Simulation summary

When the (210) surface of CuSc2Se4 (Fd-3m) is calculated with r2SCAN+rVV10, the E_surf is 0.73 J/m².
When orthorhombic BiInTe (Pnma, no. 62) is calculated with r2SCAN, the lattice thermal conductivity along the most conductive direction at 300 K (BTE, r2SCAN) is 4.40 W/mK.
We ran optB86b-vdW on rhombohedral Y₄P₃ (R-3m, no. 166) and found that its magnetic moment per atom is 0.00 μB per atom.
We ran HSE06 on orthorhombic Ba₂IrO₅ (Pnma, no. 62) (temperature: 300) (remark: without scattering by spins) and found that its HSE06 BTE lattice thermal conductivity κL in the best-conducting direction at 300 K is 1.84 W/mK, its directionally averaged lattice thermal conductivity κL of the isotopically pure crystal at 300 K from the HSE06 phonon BTE is 1.17 W/mK, its κph(300 K) along a from HSE06 Boltzmann transport calculations is 0.94 W/mK, its phononic thermal conductivity κph parallel to the crystallographic b axis at 300 K from the BTE at the HSE06 level is 1.84 W/mK and its phonon thermal conductivity along c at 300 K from Boltzmann transport calculations with the HSE06 hybrid functional is 0.71 W/mK.